First-principles data

Q: What does DFT-PBEsol give for CuNiSe$_{2}$S$_{2}$ [P2/m] (uniaxial strain ε = +0.5% along [001])?
A: The lattice constant a is 4.782 Å, the lattice constant b is 3.634 Å, the lattice constant c is 5.777 Å, the density is 5.695 g/cm³, the mean distance to the nearest neighbour is 2.292 Å and the shortest distance from S to its first shell of neighbours is 2.106 Å.

Q: What does DFT-PBEsol give for SnSiO$_{4}$ [P2] (biaxial ε$_{∥}$ = +1.6%, (010) plane)?
A: The lattice constant a is 5.831 Å, the lattice constant b is 5.187 Å, the lattice constant c is 8.536 Å, the density is 4.109 g/cm³, the mean distance to the nearest neighbour is 1.720 Å and the shortest distance from Si to its first shell of neighbours is 1.625 Å.